| Compound | Space group | Case | Functional | Remark | CBM effective mass [m_e] |
|---|---|---|---|---|---|
| CdCu₂GeS₃Se | Cm, No. 8 | - | HSEsol | - | 0.15 |
| Sn₃Nb₂S₁₀ | C2/m, No. 12 | +1.5% shear strain between [010] and [100] | r²SCAN+D3(BJ) | - | 0.94 |
| MnCuNaSe₂ | Cm, No. 8 | +0.8% biaxial strain in the (001) plane | r²SCAN | - | 0.20 |
| C₇H₅As | Pc, No. 7 | - | r²SCAN+D3(BJ) | - | 1.97 |
| Be4CdSe2Te3 | R3m | - | SG4 | - | 0.19 |
| SnMgAg₂S₄ | I4̄2m, No. 121 | - | PBEsol | - | 0.11 |
| BTe | Fmm2, No. 42 | +2.25% shear strain between [010] and [100] | rev-vdW-DF2 | doubtful | 0.30 |
| SnGe₂O₆ | P3̄1m, No. 162 | - | r²SCAN | - | 0.22 |
| TiHfYKO₆ | F4̄3m, No. 216 | at 4 GPa | MS1 | - | 0.53 |
| In2GaSe2S | P3m1 | at 1 GPa | rev-vdW-DF2 | - | 0.07 |
| PtN2 | Pa-3 | - | HSE06 | - | 0.65 |
| SnZnY₂O₆ | C2/m, No. 12 | - | HSE06 | - | 0.42 |